the (11$\bar{2}$0) MgZnO$_2$ surface [P3m1] (4.9 Å thin film) was studied in PBE, where its E$_{vac}$ − E$_{VBM}$ equals 5.2 eV.
A (0001)-oriented film of trisilicon tetranitride (Si$_3$N$_4$) (≈7 Å thick, N → As substitution at the outermost N sites) was studied in PBEsol, where its E$_{vac}$ − E$_{VBM}$ equals 5.3 eV.